Simulation summary

| compound | space group | functional | result |
|---|---|---|---|
| Al1 As1 In1 P1 | R3m | HSE06@PBE | calculated band gap Eg 1.97 eV |
| C1 Nb2 | P3̄m1 | PET-OMAD-S (machine-learned potential) | isotropic shear modulus μ (Hill approximation) 60.89 GPa; VRH-averaged elastic modulus E 164.8 GPa; C11 344.7 GPa; C12 101.6 GPa; C13 117.2 GPa; C33 320.1 GPa |